When Sc2Y in #191 is calculated with r2SCAN meta-GGA, the bulk modulus is 48 GPa.
When Ra5PS3 in #11 is calculated with r2SCAN+rVV10, the formation energy is -1.78 eV per atom.
We ran r2SCAN meta-GGA on the (40-1) surface of Sr21Sm2O24 in P2/m and found that its surface energy is 0.64 J/m².
When a (11-20)-oriented MoScGe surface in #189 is calculated with r2SCAN meta-GGA, the surface energy is 1.79 J/m².
When Ga2Nd2SrO7 in #1 is calculated with r2SCAN meta-GGA, the volume is 12.5 Å³ per atom.
We ran r2SCAN meta-GGA on a (11-20)-oriented Pt6Sb surface in #176 and found that its surface energy is 1.18 J/m².
When a (1 1 0)-oriented Ga9Mn2 surface in #14 is calculated with r2SCAN meta-GGA, the surface energy is 0.75 J/m².
When Y8(CN2)3N6 in P-31m is calculated with HSE06 hybrid DFT, the calculated band gap is 3.32 eV.